First-principles data

With HSE, we obtain for a neutral Rh vacancy (VRh) in Mo1 P1 Rh1 (space group Pnma, No. 62) (24-atom cell, from the pure elements) (remark: doubtful: it includes the strain energy of another functional's geometry) an E_f of 2.7 eV.
Calculations on a neutral Al-on-Ga antisite (site 4 of 4) in InGa4AlP6 (space group Pmm2) (24-atom cell, from the pure elements) with optB86b-vdW (remark: doubtful: it includes the strain energy of another functional's geometry) yield an E_f of -0.5 eV.
Calculations on a neutral O vacancy (VO) (4-fold site) in Ca1 Mg1 O6 Ti2 (space group R3, No. 146) (40-atom cell, from the pure elements) with GGA-PBEsol yield an E_f of 5.7 eV.
With HSE, we obtain for a neutral La interstitial in La2Pt3AuSi4 (space group P-4m2) (30-atom cell, from the pure elements) (remark: doubtful: it includes the strain energy of another functional's geometry) an E_f of 4.6 eV.